{"formula": "brucite-type H2ZnO2", "case": "two-dimensional structure, 1-layer", "xc": "r²SCAN+D3(BJ)", "EA [eV]": 1.10}
{"formula": "Ga6TeSe5", "case": "two-dimensional structure", "xc": "HSE06@PBE", "remark": "doubtful", "EA [eV]": 3.39}
{"formula": "ZnWO4", "sg": "P2/c", "case": "(001) surface, 12.3 Å film", "xc": "r2SCAN meta-GGA", "EA [eV]": 4.95}
{"formula": "ε-gallium(II) telluride", "case": "two-dimensional structure, 2 layers thick", "xc": "HSE06 hybrid DFT", "remark": "doubtful", "EA [eV]": 3.68}